Calculated properties

r²SCAN run on Mo2SiGe3 (Pm, No. 6), +1% (001) biaxial strain finished: lattice constant a = 6.341 Å, lattice constant b = 3.462 Å, lattice constant c = 8.493 Å, density = 7.799 g/cm³, mean distance to the nearest neighbour = 2.580 Å, shortest distance from Si to its first shell of neighbours = 2.511 Å